Calculated properties

Hg2HfSe4 (I-4) | LDA | mass density 7.935 g/cm^3 | mean nearest-neighbour distance 2.543 Å | cell parameter a 5.718 Å | c-axis length 11.46 Å | ⟨d⟩ from the Hf site to its 4 NNs 2.505 Å
VTaO4 (Cmmm) | GGA-PBE | mass density 7.255 g/cm^3 | mean nearest-neighbour distance 2.003 Å | cell parameter a 6.617 Å | b-axis lattice constant 6.743 Å | c-axis length 3.035 Å | ⟨d⟩ from the V site to its 6 NNs 2.022 Å
WZrS2Se2 (P3m1) | rev-vdW-DF2 | mass density 6.468 g/cm^3 | mean nearest-neighbour distance 2.539 Å | cell parameter a 3.416 Å | c-axis length 12.63 Å | ⟨d⟩ from the Zr site to its 6 NNs 2.601 Å
Sb2S3 (C2/m) | PBE+D3(BJ) | mass density 4.733 g/cm^3 | mean nearest-neighbour distance 2.514 Å | cell parameter a 14.02 Å | b-axis lattice constant 3.796 Å | c-axis length 9.005 Å | angle between the a and c axes of the conventional cell 95.66 °; vs measured: Sb2S3 (black, Pnma): density = 4.64 g/cm³ (298 K)
trichromium silicide (Cr3Si) (Fm-3m), under biaxial strain of +1% in the (110) plane | GGA-PBEsol | mass density 6.693 g/cm^3 | mean nearest-neighbour distance 2.441 Å | min. Cr–1NN distance 2.440 Å | longest Cr–neighbour distance in the first coordination sphere 2.474 Å | lattice strain Δd/d_0 of the (110) planes -0.765 %; vs measured: unstrained Cr3Si (A15, Pm-3n): density = 6.52 g/cm³ (pycnometric)
Y2ZrNb (Pmm2) | GGA-PBEsol | mass density 6.181 g/cm^3 | mean nearest-neighbour distance 3.068 Å | cell parameter a 3.248 Å | b-axis lattice constant 5.128 Å | c-axis length 5.838 Å | ⟨d⟩ from the Zr site to its 12 NNs 3.244 Å
HfTi2CN2 (I4mm) | GGA-PBE | mass density 8.187 g/cm^3 | mean nearest-neighbour distance 2.122 Å | cell parameter a 3.095 Å | c-axis length 13.31 Å | ⟨d⟩ from the Ti site to its 6 NNs 2.193 Å
LiAgN2O4 (Cm) | GGA-PBE | mass density 3.303 g/cm^3 | mean nearest-neighbour distance 1.483 Å | cell parameter a 8.108 Å | b-axis lattice constant 3.332 Å | c-axis length 7.774 Å | angle between the a and c axes of the conventional cell 98.12 °